Calculated properties

Compound; Space group; Theory; Resistivity times mean free path along worst axis [×10⁻¹⁶ Ω m²]
HoMgIn; P-62m; r2SCAN; 107